Calculated properties

Calculations on Sr₂PtZn₂ [C2/m] with r²SCAN yield an elastic constant (C46) of 1.2 GPa.
Calculations on CoGeTe₃ [R3̄] with r2SCAN+rVV10 yield an electron mass (in the ab plane) of 0.34 m_e and an electron mass (along c) of 0.95 m_e.